Q: What does LDA on r2SCAN+rVV10 geometries give for an unsupported (111) nanosheet comprising 6 cationic layers of orthorhombic Pca21-ZrO2 (polar axis c, with 1 × (OH⁻ added on the positive face and H⁺ added on the negative face), doped with 2 La for Zr and 1 O vacancy per 46 Å² cell, dopants in the middle layers) (remark: not checked against measurements; the doped film is only metastable)?
A: The solution energy (taking up hexagonal La2O3 and giving off monoclinic ZrO2) is 0.253 eV per La.

Task: estimate the PBEsol on r2SCAN+rVV10 geometries result for an unsupported 6-cation-layer Hf0.5Zr0.5O2 (101) slab cleaved from the tetragonal P42/nmc phase (indexed on a 3.6 × 3.6 × 5.2 Å cell, Hf and Zr in alternate planes, with 2 H2O taken up on each face, doped with 1 La for Hf and 1 interstitial H per 45 Å² cell, dopants in the outermost cation layer at the face with the higher vacuum level before doping) (remark: not checked against measurements).
Answer: solution energy (taking up hexagonal La2O3 and H2O and giving off monoclinic HfO2) -1.550 eV per La